LDA gives BaMnNiP2 in I-4m2 a volume of 17 Å³/atom.